Computed values

With HISS + transition-state theory with a kT/h prefactor, we obtain for a threefold-coordinated Si with a dangling bond and three Si neighbours near the interface of SiO2 with Si0.75Ge0.25(001) pseudomorphically strained to Si (0.8 Å into the Si0.75Ge0.25 from interface 2, total charge +1, reaction: Si-H + H on an anion → bare Si + H2) (remark: one path at one site in one model; the H2 is bound to the site; the same calculation in HSE06 missed its lab check) a log10 of the zero-point-corrected reverse rate per second (at 125 °C) of 8.8 and a log10 of the zero-point-corrected reverse rate per second (at 400 °C) of 10.7.
Calculations on a near-interface N dangling bond with three Ga back bonds for SiO2 on polar-oriented GaN (0.8 Å into the GaN from interface 2, the N face, (000-1), of GaN against SiO2, total charge 0, reaction: N• + H2 → N-H + H) with HISS + transition-state theory with a kT/h prefactor (remark: one path at one site in one model; not checked against measurements) yield a log10 of the zero-point-corrected reverse rate per second (at 125 °C) of 2.6 and a log10 of the zero-point-corrected reverse rate per second (at 400 °C) of 7.0.